We ran DFT (PBEsol) on FePt₂Ni intermetallic in P4/mmm, tetragonal (+3% biaxial strain in the (110) plane) and found that its lattice parameter along the a axis is 3.832 Å, its c is 3.741 Å, its theoretical density is 15.27 g/cc, its average nearest-neighbor distance ⟨d_NN⟩ is 2.643 Å, its minimum distance from Pt to its nearest neighbors is 2.643 Å and its maximum first-shell bond length around platinum is 2.775 Å. Measurements on unstrained FePt2Ni (ferronickelplatinum, P4/mmm) find a = 3.871, c = 3.635 Å and a density of 15.39 g/cm³.